compound; method; remark; result
gallium borate (101̄1)/lead sulfide (100); r2SCAN+rVV10; -; "work of separation W_sep 0.629 J m-2; closest atomic contact across the interface 2.15 angstrom; dipole-induced potential shift at the interface 0.242 eV"
Fm-3m CaS(100) on R-3m RbErS2(0001); r2SCAN+rVV10; -; "work of separation W_sep 0.154 J m-2; closest atomic contact across the interface 3.60 angstrom; dipole-induced potential shift at the interface 0.351 eV"
P6/mmm LaZn5(0001) on F-43m SiGe(110); r2SCAN+rVV10; this method failed a lab check: work of separation; work of separation W_sep 2.16 J m-2
rhombohedral alumina(011̄2)/ScAlN₂(010) [wurtzite (10-10)]; r2SCAN+rVV10; -; "work of separation W_sep 2.33 J m-2; closest atomic contact across the interface 2.04 angstrom; dipole-induced potential shift at the interface 1.69 eV"
lanthanum monoselenide (100)/titanium diboride (0001), fit 2; r2SCAN+rVV10; -; "work of separation W_sep 3.09 J m-2; closest atomic contact across the interface 2.60 angstrom; Φ(film) − Φ(substrate) -4.01 eV"
I41/a CaMoO4(001) on Ia-3 Lu2O3(100); r2SCAN+rVV10; -; "work of separation W_sep 1.44 J m-2; closest atomic contact across the interface 2.12 angstrom; dipole-induced potential shift at the interface -0.0785 eV"
potassium iodide (100)/RbLaO₂(0001); r2SCAN+rVV10; -; "work of separation W_sep 0.112 J m-2; closest atomic contact across the interface 3.82 angstrom; dipole-induced potential shift at the interface 0.178 eV"
copper(111)/praseodymium hexaboride (111); r2SCAN+rVV10; -; "work of separation W_sep 2.21 J m-2; closest atomic contact across the interface 2.05 angstrom; Φ(film) − Φ(substrate) 0.860 eV"
Fm-3m Ag(100) on Im-3m W(100), fit 2; r2SCAN+rVV10; -; "work of separation W_sep 2.74 J m-2; closest atomic contact across the interface 2.70 angstrom; Φ(film) − Φ(substrate) -0.142 eV"
nickel carbide (101̄4)/lithium antimonide (100), fit 3; r2SCAN+rVV10; this method failed a lab check: work of separation; work of separation W_sep 2.15 J m-2
tin(110)/aluminum nitride (0001)A, fit 2; r2SCAN+rVV10; this method failed a lab check: work of separation; work of separation W_sep 1.93 J m-2
aluminum nitride (101̄0)/ferroelectric orthorhombic hafnium oxide (100); r2SCAN+rVV10; -; "work of separation W_sep 2.35 J m-2; closest atomic contact across the interface 1.79 angstrom; dipole-induced potential shift at the interface -0.596 eV"